Simulation summary

- amorphous InGaZnO4 (cooled at 3 K/ps), O atom (neighbours Ga at 1.85 Å (which has 4 O), In at 2.13 Å (6 O), In at 2.25 Å (5 O); 2.73 Å from the defect) at an O vacancy (charge +1; the missing O was bonded to 3 In; nearest metals In at 1.8 Å, In at 2.3 Å, In at 2.4 Å, Ga at 2.9 Å and Ga at 3.5 Å): r2SCAN (remark: not checked against measurements; a learned potential made the glass; it may ionize in a larger cell; this form is never the stable one in HSE06) Fermi contact coupling A<sub>iso</sub> of ¹⁷O -77.0 MHz, principal value of A(¹⁷O) with the smallest magnitude -68.0 MHz, principal value of A(¹⁷O) with the second-largest magnitude -68.0 MHz, ¹⁷O hyperfine coupling A<sub>zz</sub> (largest-magnitude principal value) -96.0 MHz